LaPt4Zn6 (No. 187) by sX-LDA -> DOS near E_F (about ±0.4 eV) 0.311 states/eV per atom
SrPdAuSn2 (No. 67) by r²SCAN+D3(BJ)-ATM+SOC -> DOS near E_F (about ±0.4 eV) 0.402 states/eV per atom
Sc5AsTe5 (No. 12), neutral scandium monovacancy (VSc) (site 3 of 3), 33 atoms/cell by PBEsol -> DOS near E_F (about ±0.4 eV) 0.302 states/eV per atom
MgRh2PdB (P4/mmm), neutral Pd-on-Rh antisite, 30-atom cell by HSE06 -> DOS near E_F (about ±0.4 eV) 0.554 states/eV per atom
ZrNi2Sb (No. 194), aluminum-on-nickel substitution (AlNi), substitution level 1/16 by r2SCAN -> DOS near E_F (about ±0.4 eV) 0.464 states/eV per atom
Sc3Cu2Ga3 (Cmcm), Ge substituting for Ga (10-fold site), 1 in 18 by HSE06 -> DOS near E_F (about ±0.4 eV) 0.403 states/eV per atom
LaPd4Ga (Cmmm), In substituting for Ga, 1 in 6 by r2SCAN -> DOS near E_F (about ±0.4 eV) 0.336 states/eV per atom
WV2O6 (No. 136), manganese-on-tungsten substitution (Mn_W), substitution level 1/4 by r2SCAN -> DOS near E_F (about ±0.4 eV) 0.362 states/eV per atom, degree of spin polarisation around E_F 99.31 %, net spin magnetization integrated over the cell 17 μB, maximum site-projected spin moment 3.752 μB
TaVFe (No. 74) by HSE06 -> DOS near E_F (about ±0.4 eV) 0.575 states/eV per atom, Hill-averaged shear modulus G_H 78.45 GPa, VRH Young's modulus 213.4 GPa, Poisson's ratio (Voigt–Reuss–Hill average) 0.360, longitudinal sound speed in the polycrystalline material 5.516 km/s, transverse elastic wave velocity in the polycrystal 2.579 km/s
CaIr2Ge2 (No. 139), platinum-on-iridium substitution (PtIr), substitution level 1/10 by TM -> DOS near E_F (about ±0.4 eV) 0.305 states/eV per atom
YZr4O9 (No. 1) by r2SCAN (remark: doubtful: the average over energy may be far from the value at the Fermi level itself, and can even change the other way) -> DOS near E_F (about ±0.4 eV) 0.293 states/eV per atom
Ru3Ir (No. 194), iron-on-ruthenium substitution (FeRu), substitution level 1/18 by LDA -> DOS near E_F (about ±0.4 eV) 0.888 states/eV per atom, degree of spin polarisation around E_F 1.14 %, net spin magnetization integrated over the cell 0.988 μB, maximum site-projected spin moment 1.155 μB
Zr5Al3N (No. 193), sulfur-on-nitrogen substitution (SN), substitution level 1/4 by PBEsol -> DOS near E_F (about ±0.4 eV) 0.716 states/eV per atom
VW3B8 (No. 191) by HSE06 -> DOS near E_F (about ±0.4 eV) 0.393 states/eV per atom
Nb2Mn3Ge (No. 166), neutral germanium monovacancy (VGe), 24 atoms/cell by mBEEF -> DOS near E_F (about ±0.4 eV) 0.952 states/eV per atom, degree of spin polarisation around E_F -15.95 %, maximum site-projected spin moment 2.846 μB
Ba5Ga5Si (No. 187), antimony-on-silicon substitution (SbSi), substitution level 1/4 by HSE06 (remark: doubtful) -> DOS near E_F (about ±0.4 eV) 0.235 states/eV per atom
ScIr6Si4 (No. 187) by HSE06 -> DOS near E_F (about ±0.4 eV) 0.212 states/eV per atom
Sc2Ag (No. 12) by PBEsol -> DOS near E_F (about ±0.4 eV) 1.482 states/eV per atom
V5P3 (No. 193), neutral carbon interstitial (C_i), 32 atoms/cell by N12 -> DOS near E_F (about ±0.4 eV) 0.923 states/eV per atom
MgY2CoC (No. 123), palladium-on-cobalt substitution (PdCo), substitution level 1/6 by AM05 -> DOS near E_F (about ±0.4 eV) 0.645 states/eV per atom
YCu3P2 (No. 164), zinc-on-copper substitution (ZnCu) (7-fold site), 8.33% Zn-doped by r2SCAN (remark: doubtful: the cells may differ in a second way, such as a distortion that only some of them made, so their differences needn't come from the stated change) -> DOS near E_F (about ±0.4 eV) 0.193 states/eV per atom
HfRh2Al5 (No. 139) by r2SCAN -> DOS near E_F (about ±0.4 eV) 0.367 states/eV per atom
RuCo2Ni (P4/mmm), neutral O interstitial, 32-atom cell by BEEF-vdW -> DOS near E_F (about ±0.4 eV) 1.242 states/eV per atom, degree of spin polarisation around E_F -15.07 %, net spin magnetization integrated over the cell 39.5 μB, maximum site-projected spin moment 1.656 μB
ZrGaSe (No. 129) by GAM -> DOS near E_F (about ±0.4 eV) 0.499 states/eV per atom
TiMo2NbSe8 (No. 25) by MS-B86bl -> DOS near E_F (about ±0.4 eV) 0.557 states/eV per atom
Si11C3 (No. 8) by HISS+SOC -> DOS near E_F (about ±0.4 eV) 0.036 states/eV per atom
Ag3AsO4 (No. 218), aluminum-on-arsenic substitution (AlAs), substitution level 1/4 by AM05 -> DOS near E_F (about ±0.4 eV) 0.397 states/eV per atom
HfNi2Si2 (No. 139), lithium-on-nickel substitution (LiNi), substitution level 1/10 by r²SCAN+rVV10 -> DOS near E_F (about ±0.4 eV) 0.460 states/eV per atom
MgCu2O4 (No. 74), neutral copper monovacancy (VCu) (4-fold site), 28 atoms/cell by r2SCAN (remark: doubtful) -> DOS near E_F (about ±0.4 eV) 0.443 states/eV per atom, degree of spin polarisation around E_F -53.89 %, net spin magnetization integrated over the cell 2.211 μB
Ta5Ru6Pt (No. 12), neutral tantalum monovacancy (VTa) (site 2 of 3), 24 atoms/cell by MS0 -> DOS near E_F (about ±0.4 eV) 0.583 states/eV per atom
Ba2Pt3ZnSi4 (No. 21) by HSE12 -> DOS near E_F (about ±0.4 eV) 0.343 states/eV per atom
Sc4Sb3Se (No. 25), neutral selenium monovacancy (VSe), 32 atoms/cell by PBEsol -> DOS near E_F (about ±0.4 eV) 0.477 states/eV per atom